RbInBr2 (space group P4/mmm)
functional: HSE06
computed Eg: 2.30 eV